Formula & Symmetry & Method & Result & measured \\
\hline
monoclinic W$_{2}$AuTmO$_{8}$ & No. 13 & hybrid DFT (HSE06) & crystal density 8.99 g cm⁻³; decomposition energy ΔE$_{d}$ (compound minus competing phases) 148 meV per atom & - \\
orthorhombic SrGeSe$_{2}$ & No. 26 & DFT (r2SCAN) & crystal density 5.01 g cm⁻³; decomposition energy ΔE$_{d}$ (compound minus competing phases) 50 meV per atom; energy of cohesion 3.96 eV/atom & - \\
wurtzite-stannite Cu2CdGeS4 & Pmn21 & DFT (r2SCAN) & crystal density 4.62 g cm⁻³; decomposition energy ΔE$_{d}$ (compound minus competing phases) -4 meV per atom; energy of cohesion 3.59 eV/atom & density 4.6 g/cm³ (orthorhombic, from X-ray cell) \\
monoclinic Sn$_{3}$RhCa$_{3}$ & No. 12 & DFT (r2SCAN) & crystal density 5.13 g cm⁻³; decomposition energy ΔE$_{d}$ (compound minus competing phases) 1 meV per atom; energy of cohesion 3.80 eV/atom; DOS(E$_{F}$) 0.45 per eV per atom & - \\
orthorhombic Zn$_{2}$Gd & No. 74 & DFT (r2SCAN) & crystal density 7.92 g cm⁻³; decomposition energy ΔE$_{d}$ (compound minus competing phases) -42 meV per atom; energy of cohesion 2.72 eV/atom; DOS(E$_{F}$) 0.72 per eV per atom & - \\
YFeAl & Imma & DFT (r2SCAN) & crystal density 5.09 g cm⁻³; decomposition energy ΔE$_{d}$ (compound minus competing phases) 50 meV per atom; energy of cohesion 4.40 eV/atom; DOS(E$_{F}$) 0.55 per eV per atom & - \\
tetragonal Sn$_{4}$RuMn & No. 97 & DFT (r2SCAN) & crystal density 8.71 g cm⁻³; decomposition energy ΔE$_{d}$ (compound minus competing phases) 40 meV per atom; energy of cohesion 3.83 eV/atom; DOS(E$_{F}$) 0.44 per eV per atom & - \\
tetragonal HgPd$_{5}$As & No. 123 & DFT (r2SCAN) & crystal density 11.74 g cm⁻³; decomposition energy ΔE$_{d}$ (compound minus competing phases) -36 meV per atom; energy of cohesion 3.73 eV/atom; DOS(E$_{F}$) 0.35 per eV per atom & - \\
ZnGeAsP & I212121 & DFT (r2SCAN) & crystal density 4.78 g cm⁻³; decomposition energy ΔE$_{d}$ (compound minus competing phases) 7 meV per atom; energy of cohesion 3.15 eV/atom & - \\
1T-TiTe2 & P-3m1 & vdW-DF3-opt2 & crystal density 6.38 g cm⁻³; decomposition energy ΔE$_{d}$ (compound minus competing phases) -28 meV per atom; DOS(E$_{F}$) 0.51 per eV per atom & density 6.28 g/cm³ \\
orthorhombic NiFe$_{3}$ & No. 65 & DFT (r2SCAN) & crystal density 8.18 g cm⁻³; decomposition energy ΔE$_{d}$ (compound minus competing phases) 38 meV per atom; energy of cohesion 4.69 eV/atom; DOS(E$_{F}$) 0.71 per eV per atom & - \\
cubic Mg$_{4}$TeSe$_{3}$ & No. 215 & r2SCAN+rVV10 & crystal density 3.45 g cm⁻³; decomposition energy ΔE$_{d}$ (compound minus competing phases) 35 meV per atom; energy of cohesion 3.56 eV/atom & - \\
chalcopyrite ZnGeSb$_{2}$ & No. 122 & r2SCAN+rVV10 & crystal density 5.65 g cm⁻³; decomposition energy ΔE$_{d}$ (compound minus competing phases) 15 meV per atom; energy of cohesion 2.86 eV/atom & - \\
trigonal Al$_{2}$NiSe$_{4}$ & No. 164 & r2SCAN+rVV10 & crystal density 4.51 g cm⁻³; decomposition energy ΔE$_{d}$ (compound minus competing phases) 10 meV per atom; energy of cohesion 4.12 eV/atom & - \\
tetragonal PdRh$_{2}$Ta & No. 139 & DFT (r2SCAN) & crystal density 13.85 g cm⁻³; decomposition energy ΔE$_{d}$ (compound minus competing phases) 117 meV per atom; energy of cohesion 6.18 eV/atom; DOS(E$_{F}$) 0.82 per eV per atom & - \\
cubic GaCoFe$_{2}$ & No. 216 & DFT (r2SCAN) & crystal density 8.51 g cm⁻³; decomposition energy ΔE$_{d}$ (compound minus competing phases) 70 meV per atom; energy of cohesion 4.33 eV/atom; DOS(E$_{F}$) 0.69 per eV per atom & - \\